Simulation summary

Crystal & Case & Theory & Remark & Result \\
\hline
NbOI$_2$-type phase of monolayer NbOI$_2$ & -2% strain along the halide-bridged axis only, chain axis clamped, geometry relaxed from a polar starting point & HSE06 on r2SCAN+rVV10 geometries & not checked against measurements & valence band maximum at the Γ point with respect to the top-surface vacuum level -5.922 eV; conduction band minimum at Y relative to the top vacuum level -4.156 eV \\
an SnS-type monolayer of SnSiSSe (Si and S above, Sn and Se below) & relaxed from a polar start & PBEsol & not checked against measurements; another form is lower than the polar one & vacuum-aligned VBM (upper-side vacuum) -5.402 eV; CBM energy referenced to the top-surface vacuum level -4.818 eV \\